DFT results

PtPI, sheet, +4% biaxial strain in its plane | PBE (remark: doubtful) | VBM depth below vacuum: 4.39 eV
3C-silicon carbide (#216), -1% biaxial strain in the (001) plane | PBE+D3(BJ) | strain-induced change in total energy: 2.892 meV atom⁻¹ | mean in-plane stress (negative in compression): -4.479 GPa
IrCoNiSi6 (P3m1) | SevenNet-0 (machine-learned potential) | lowest zone-center optical phonon frequency (negative if imaginary): 34.27 1/cm
Fe₂Si₃ (#116), +2.25% biaxial strain in the (001) plane, other dimensions held | PBEsol (remark: doubtful) | strain-induced change in total energy: 17.56 meV atom⁻¹
hexagonal boron nitride | non-SCC DFTB+LJ (tight binding) | calculated E_gap: 3.40 eV; vs experimental value: band gap = 6.4 eV (hexagonal, approximate)
Hg₂Pb₂S₃Se (#156), at 4.5 GPa | HSE06@PBE (remark: doubtful: the step to a band edge, which was taken from another method's bands, may not hold here) | calculated direct band gap: 1.178 eV
Sn₂Au₃Ni₃ (#38), on the lattice of Ni3Cu3Sn2 | PBEsol | mean nearest-neighbour (NN) spacing: 2.543 angstrom | mean distance d_avg of the 12 nearest atoms from the Au site: 2.656 angstrom
Hg4SeS3 (P-43m) | PBEsol+D3(BJ) | calculated E_gap: 0.00 eV
ordered In₀.₅Al₀.₅N (#33), +2% uniaxial strain along [010], other dimensions held | PBE | harmonic mean of the directional hole effective masses: 0.491 mₑ | strain-induced change in total energy: 4.124 meV atom⁻¹ | stress along the uniaxial loading direction (positive for tension): 5.188 GPa
NiCo₂Fe (#123) | PBE | formation energy per atom: -0.03 eV per atom
Al₂In₄As₅Sb (#8), -2% biaxial strain in the (100) plane | HSE06 | calculated E_gap: 0.98 eV
WMoSe4, sheet, -2% biaxial strain in its plane | PBE | mean nearest-neighbour (NN) spacing: 2.531 angstrom | thickness excluding van der Waals radii: 3.397 angstrom | smallest first-neighbour distance of selenium: 2.530 angstrom | maximum first-shell bond length around selenium: 2.534 angstrom